DFT results

Calculations on AlHo7Ba12O24 (P2) with HSE06 hybrid DFT yield a formation energy from the elements of -3.0 eV atom⁻¹.
Calculations on Cu4KSi2 (R-3m) with r2SCAN+rVV10 yield a formation energy from the elements of 0.0 eV atom⁻¹.